Calculated properties

- Mg2La3In (P4/mmm, no. 123): DFT-PBEsol K_0 39 GPa
- In3Ga2As5 (Imm2, no. 44): PET-MAD-S 1.6 (machine-learned potential) K_0 57 GPa
- Pt2PdGa (P4/mmm, no. 123): DFT-PBEsol K_0 224 GPa
- ZrSn3TeSe7 (Pm, no. 6): rVV10 K_0 32 GPa
- WMoNiAl (F-43m): DFT-PBEsol K_0 226 GPa
- ScInTeS5 (P1, no. 1): PET-MAD-S 1.6 (machine-learned potential) K_0 18 GPa
- In2GaAlSb2AsP (Cm, no. 8): SevenNet-l3i5 (machine-learned potential) K_0 48 GPa
- Mg3Ca (Fm-3m, no. 225): DFT-PBEsol K_0 32 GPa
- CdSn2I6 (C2/m, no. 12): rVV10 K_0 18 GPa
- WTa2VC3 (R3m): SevenNet-0 (machine-learned potential) K_0 217 GPa
- WV2 (Fd-3m, no. 227): PET-OMAD-S (machine-learned potential) K_0 230 GPa
- Hf5Cd (P4/mmm, no. 123): SevenNet-l3i5 (machine-learned potential) K_0 93 GPa
- BaLa2Cu (P4mm, no. 99): DFT-HSE06 K_0 22 GPa
- W2Al (I4/mcm): DFT-HSE06 K_0 258 GPa
- SrAl2O4 (Pnma, no. 62): rigid-ion Morse (force field) K_0 140 GPa
- TiTaCN (P31m): DFT-PBEsol K_0 246 GPa
- AlRhF6 (R-3, no. 148): DFT (LDA) K_0 64 GPa
- TiSnGe2O8 (Imm2): DFT-PBEsol K_0 214 GPa
- Zr3CuZn2 (P4/mmm, no. 123): DFT-HSE06 K_0 112 GPa
- SrCdOTe (P63mc): vdW-DF2 K_0 41 GPa
- NbNiPt (C2/c): DFT-PBEsol K_0 245 GPa
- Ag2Cu2InSn (I4mm, no. 107): DFT-PBEsol K_0 93 GPa
- SrLa3Al8 (P3m1, no. 156): PET-MAD-S 1.6 (machine-learned potential) K_0 52 GPa
- Sb2CrO2Te3 (I4/mmm): DFT-PBEsol K_0 72 GPa
- CuIn2AsTe2 (I-4m2, no. 119): LDA+SOC K_0 57 GPa
- Hf6NiGa2 (P-62m, no. 189): DFT-HSE06 K_0 129 GPa
- MoCu2Al (P63/mmc, no. 194): DFT-PBEsol K_0 172 GPa
- Sc2ZrNbGe2 (P-4m2): DFT-HSE06 K_0 110 GPa
- CsRbCaH4 (I4mm, no. 107): DFT-r2SCAN K_0 17 GPa
- Be3CdS3Se (R3m, no. 160): DFT-PBEsol K_0 78 GPa
- CaGa2Se2Te2 (C2, no. 5): PET-OMAD-S (machine-learned potential) K_0 14 GPa
- Cd3Zn3S2Se4 (P3m1, no. 156): PET-OMat-S (machine-learned potential) K_0 51 GPa